Calculated properties

Within r2SCAN shifted to the HSE06 gap, monoclinic strontium copper rhenium oxide Sr2CuReO6 (C2/m) is found to have a long-wavelength refractive index of 3.13, a high-frequency dielectric constant ε∞ of 9.78, an optical constant n at 589 nm of 2.00, a double refraction at long wavelengths of 0.272, a birefringence at 589 nm of 0.569 and an absorption threshold for vertical transitions at α = 1 μm⁻¹ of 1.08 eV. GdBiV2O8 (I-4m2) was studied in r2SCAN shifted to the HSE06 gap, where its long-wavelength refractive index equals 2.17, its high-frequency dielectric constant ε∞ equals 4.71, its optical constant n at 589 nm equals 2.24, its double refraction at long wavelengths equals 0.198, its birefringence at 589 nm equals 0.222 and its constringence equals 22. rhombohedral barium calcium vanadium oxide BaCa2V2O8 (R-3) was studied in r2SCAN shifted to the HSE06 gap, where its long-wavelength refractive index equals 1.98, its high-frequency dielectric constant ε∞ equals 3.92, its optical constant n at 589 nm equals 2.02, its double refraction at long wavelengths equals 0.027, its birefringence at 589 nm equals 0.030 and its constringence equals 31. Within r2SCAN shifted to the HSE06 gap, rhombohedral cesium lithium iridium oxide CsLi6IrO6 (R-3m) is found to have a long-wavelength refractive index of 2.14, a high-frequency dielectric constant ε∞ of 4.59, an optical constant n at 589 nm of 1.96, a double refraction at long wavelengths of 0.210, a birefringence at 589 nm of 0.790 and an absorption threshold for vertical transitions at α = 1 μm⁻¹ of 1.67 eV. Within r2SCAN+rVV10 shifted to the HSE06 gap, orthorhombic cesium potassium yttrium arsenide Cs2KYAs2 (Ibam) is found to have a long-wavelength refractive index of 2.41, a high-frequency dielectric constant ε∞ of 5.81, an optical constant n at 589 nm of 2.85, a double refraction at long wavelengths of 0.154, a birefringence at 589 nm of 0.318 and an absorption threshold for vertical transitions at α = 1 μm⁻¹ of 1.94 eV. Within r2SCAN shifted to the HSE06 gap, tetragonal KClF4 (potassium tetrafluorochlorate) (I4/mcm) is found to have a long-wavelength refractive index of 1.61, a high-frequency dielectric constant ε∞ of 2.60, an optical constant n at 589 nm of 1.64, a double refraction at long wavelengths of 0.181, a birefringence at 589 nm of 0.195 and a constringence of 33. Within r2SCAN+rVV10 shifted to the HSE06 gap, orthorhombic Rb5HCl4 (Immm) is found to have a long-wavelength refractive index of 1.56, a high-frequency dielectric constant ε∞ of 2.42, an optical constant n at 589 nm of 1.58, a double refraction at long wavelengths of 0.003, a birefringence at 589 nm of 0.005 and a constringence of 36. Within r2SCAN+rVV10 shifted to the HSE06 gap, monoclinic barium cerium silver selenide Ba2CeAg2Se5 (C2/m) is found to have a long-wavelength refractive index of 2.63, a high-frequency dielectric constant ε∞ of 6.94, an optical constant n at 589 nm of 3.28, a double refraction at long wavelengths of 0.135, a birefringence at 589 nm of 0.551 and an absorption threshold for vertical transitions at α = 1 μm⁻¹ of 1.63 eV. RbMgCrF6 (Imma) was studied in r2SCAN+U shifted to the HSE06 gap, where its long-wavelength refractive index equals 1.44, its high-frequency dielectric constant ε∞ equals 2.06, its optical constant n at 589 nm equals 1.44, its double refraction at long wavelengths equals 0.009, its birefringence at 589 nm equals 0.009 and its constringence equals 77. rhombohedral cesium indium neptunium bromide CsIn2NpBr6 (R3) was studied in r2SCAN+rVV10 shifted to the HSE06 gap, where its long-wavelength refractive index equals 1.88, its high-frequency dielectric constant ε∞ equals 3.54, its optical constant n at 589 nm equals 1.93, its double refraction at long wavelengths equals 0.004, its birefringence at 589 nm equals 0.003 and its constringence equals 24. Within r2SCAN+rVV10 shifted to the HSE06 gap, monoclinic C7H6BNO2 (P21/c) is found to have a long-wavelength refractive index of 1.80, a high-frequency dielectric constant ε∞ of 3.23, an optical constant n at 589 nm of 1.85, a double refraction at long wavelengths of 0.499, a birefringence at 589 nm of 0.562 and a constringence of 20. Within r2SCAN+rVV10 shifted to the HSE06 gap, rhombohedral barium bismuth oxide BaBi2O4 (R-3m) is found to have a long-wavelength refractive index of 2.16, a high-frequency dielectric constant ε∞ of 4.67, an optical constant n at 589 nm of 2.26, a double refraction at long wavelengths of 0.145, a birefringence at 589 nm of 0.189 and a constringence of 14. Within r2SCAN shifted to the HSE06 gap, tetragonal Cu2AlBSe4 (I-4) is found to have a long-wavelength refractive index of 2.66, a high-frequency dielectric constant ε∞ of 7.09, an optical constant n at 589 nm of 2.86, a double refraction at long wavelengths of 0.012, a birefringence at 589 nm of 0.007 and an absorption threshold for vertical transitions at α = 1 μm⁻¹ of 2.79 eV. Dion–Jacobson layered perovskite CsBiNb2O7 was studied in r2SCAN shifted to the HSE06 gap, where its long-wavelength refractive index equals 2.11, its high-frequency dielectric constant ε∞ equals 4.46, its optical constant n at 589 nm equals 2.17, its double refraction at long wavelengths equals 0.038, its birefringence at 589 nm equals 0.032 and its constringence equals 27. cubic yttrium nickel cobalt oxide YNi3Co4O12 (Im-3) was studied in r2SCAN+U shifted to the HSE06 gap, where its long-wavelength refractive index equals 2.68, its high-frequency dielectric constant ε∞ equals 7.16, its optical constant n at 589 nm equals 2.96, its absorption threshold for vertical transitions at α = 1 μm⁻¹ equals 2.49 eV, its calculated absorption onset relative to the band gap equals 0.13 eV and its absorption threshold for vertical transitions at α = 10 μm⁻¹ equals 2.74 eV. trigonal cesium potassium platinum fluoride CsKPtF6 (P-31c) was studied in r2SCAN shifted to the HSE06 gap with spin–orbit coupling, where its long-wavelength refractive index equals 1.46, its high-frequency dielectric constant ε∞ equals 2.14, its optical constant n at 589 nm equals 1.47, its double refraction at long wavelengths equals 0.008, its birefringence at 589 nm equals 0.008 and its constringence equals 56. HfTaO3N (P21) was studied in r2SCAN shifted to the HSE06 gap, where its long-wavelength refractive index equals 2.36, its high-frequency dielectric constant ε∞ equals 5.56, its optical constant n at 589 nm equals 2.43, its double refraction at long wavelengths equals 0.095, its birefringence at 589 nm equals 0.110 and its constringence equals 27. CrZrTaO6 (P42nm) was studied in r2SCAN+U shifted to the HSE06 gap, where its long-wavelength refractive index equals 2.14, its high-frequency dielectric constant ε∞ equals 4.60, its optical constant n at 589 nm equals 2.20, its double refraction at long wavelengths equals 0.114, its birefringence at 589 nm equals 0.119 and its constringence equals 30. Within r2SCAN+rVV10 shifted to the HSE06 gap, hexagonal W3Se2S4 (P-6m2) is found to have a long-wavelength refractive index of 3.32, a high-frequency dielectric constant ε∞ of 11.0, an optical constant n at 589 nm of 4.23, a double refraction at long wavelengths of 0.711, a birefringence at 589 nm of 1.688 and an absorption threshold for vertical transitions at α = 1 μm⁻¹ of 2.07 eV. rhombohedral perovskite barium cerate was studied in r2SCAN shifted to the HSE06 gap, where its long-wavelength refractive index equals 2.06, its high-frequency dielectric constant ε∞ equals 4.24, its optical constant n at 589 nm equals 2.12, its double refraction at long wavelengths equals 0.038, its birefringence at 589 nm equals 0.041 and its constringence equals 25. Within r2SCAN+U shifted to the HSE06 gap, trigonal magnesium titanium oxide Mg2Ti4O9 (P-3c1) is found to have a long-wavelength refractive index of 3.00, a high-frequency dielectric constant ε∞ of 9.02, an optical constant n at 589 nm of 1.37, a double refraction at long wavelengths of 1.205, a birefringence at 589 nm of 1.496 and an absorption threshold for vertical transitions at α = 1 μm⁻¹ of 0.91 eV. Within r2SCAN shifted to the HSE06 gap, monoclinic niobium iron ruthenium arsenide Nb2FeRuAs2 (Pm) is found to have a long-wavelength refractive index of 4.32, a high-frequency dielectric constant ε∞ of 18.7, an optical constant n at 589 nm of 5.60, a double refraction at long wavelengths of 0.027, a birefringence at 589 nm of 0.045 and an absorption threshold for vertical transitions at α = 1 μm⁻¹ of 2.04 eV. Within r2SCAN shifted to the HSE06 gap, LiTlF4 (I41/a) is found to have a long-wavelength refractive index of 1.62, a high-frequency dielectric constant ε∞ of 2.63, an optical constant n at 589 nm of 1.64, a double refraction at long wavelengths of 0.029, a birefringence at 589 nm of 0.032 and a constringence of 39. BaLa4Ti4O15 (P-3c1) was studied in r2SCAN shifted to the HSE06 gap, where its long-wavelength refractive index equals 2.25, its high-frequency dielectric constant ε∞ equals 5.07, its optical constant n at 589 nm equals 2.32, its double refraction at long wavelengths equals 0.087, its birefringence at 589 nm equals 0.093 and its constringence equals 25. Rb4GeTcS6 (P1) was studied in r2SCAN+rVV10 shifted to the HSE06 gap, where its long-wavelength refractive index equals 2.11, its high-frequency dielectric constant ε∞ equals 4.45, its optical constant n at 589 nm equals 2.41, its double refraction at long wavelengths equals 0.286, its birefringence at 589 nm equals 0.325 and its absorption threshold for vertical transitions at α = 1 μm⁻¹ equals 2.07 eV. Within r2SCAN shifted to the HSE06 gap, triclinic PtSi3P2 (P1) is found to have a long-wavelength refractive index of 3.88, a high-frequency dielectric constant ε∞ of 15.1, an optical constant n at 589 nm of 5.06, a double refraction at long wavelengths of 0.197, a birefringence at 589 nm of 0.805 and an absorption threshold for vertical transitions at α = 1 μm⁻¹ of 1.75 eV. orthorhombic cesium thulium zinc sulfide CsTmZnS3 (Cmcm) was studied in r2SCAN+rVV10 shifted to the HSE06 gap, where its long-wavelength refractive index equals 2.16, its high-frequency dielectric constant ε∞ equals 4.68, its optical constant n at 589 nm equals 2.24, its double refraction at long wavelengths equals 0.095, its birefringence at 589 nm equals 0.113 and its constringence equals 19. monoclinic rubidium beryllium indium fluoride RbBe2InF8 (C2/m) was studied in r2SCAN shifted to the HSE06 gap, where its long-wavelength refractive index equals 1.37, its high-frequency dielectric constant ε∞ equals 1.87, its optical constant n at 589 nm equals 1.37, its double refraction at long wavelengths equals 0.009, its birefringence at 589 nm equals 0.009 and its constringence equals 110. monoclinic gold oxide AuO (P21/c) was studied in r2SCAN shifted to the HSE06 gap, where its long-wavelength refractive index equals 3.10, its high-frequency dielectric constant ε∞ equals 9.60, its optical constant n at 589 nm equals 3.68, its double refraction at long wavelengths equals 0.689, its birefringence at 589 nm equals 0.518 and its absorption threshold for vertical transitions at α = 1 μm⁻¹ equals 1.34 eV. Within r2SCAN shifted to the HSE06 gap, rhombohedral RaHf(BO3)2 (R-3c) is found to have a long-wavelength refractive index of 1.77, a high-frequency dielectric constant ε∞ of 3.14, an optical constant n at 589 nm of 1.79, a double refraction at long wavelengths of 0.077, a birefringence at 589 nm of 0.081 and a constringence of 57. Within r2SCAN shifted to the HSE06 gap, Ca9B2C4Cl8 (Cmcm) is found to have a long-wavelength refractive index of 2.09, a high-frequency dielectric constant ε∞ of 4.35, an optical constant n at 589 nm of 2.26, a double refraction at long wavelengths of 0.271, a birefringence at 589 nm of 0.525 and an absorption threshold for vertical transitions at α = 1 μm⁻¹ of 2.40 eV. Within r2SCAN+rVV10 shifted to the HSE06 gap, monoclinic Rb2TeCl4F2 (C2/m) is found to have a long-wavelength refractive index of 1.90, a high-frequency dielectric constant ε∞ of 3.59, an optical constant n at 589 nm of 1.98, a double refraction at long wavelengths of 0.326, a birefringence at 589 nm of 0.416 and a constringence of 13.